According to mTASK, Yb₂MnS₄ thiospinel (remark: 4f moments left out) has a D(E) averaged from about 0.4 eV below to about 0.4 eV above E_F of 0.000 states/eV per atom and a largest single-site spin moment (m_max) of 4.501 μB.